Simulation summary

Calculations on epsilon-tricobalt nitride (under uniaxial strain of +1.5% in the [0001] direction, other dimensions fixed) with PBEsol yield a net moment of 0.64 μB/atom.
Calculations on BaRaCaSeO6 in F-43m, #216 with PBEsol yield a bulk modulus of 120 GPa.
Calculations on La2NiZn in Amm2, #38 (+3% biaxial strain parallel to (001)) with AM05 yield a density of states within about 0.2 eV of the Fermi level of 1.029 states/eV per atom, a mean Fermi velocity of 2.410 10⁵ m/s, an energy relative to the unstrained cell of 7.511 meV/atom and a mean in-plane stress, positive in tension of 1.959 GPa.
With PBEsol, we obtain for GaNbO4 in F-43m a bulk modulus of 91 GPa.
With vdW-DF, we obtain for SrMg2N2 in P-3m1, #164 (+1% biaxial strain parallel to (0001)) a volume of 15.5 Å³/atom.
With PBEsol, we obtain for BeHg2Cd2S5 in Imm2 a volume of 22.5 Å³/atom.
Calculations on Ca2Co3Cu in R-3m (on the lattice of Ca2Co3Au) with r2SCAN yield a density of states within about 0.2 eV of the Fermi level of 0.583 states/eV per atom, a spin polarisation near the Fermi level of -44.51 % and a largest spin moment on one atom of 1.693 μB.
With r2SCAN+SOC, we obtain for PtAg in Pmmn, #59 a calculated band gap of 0.00 eV.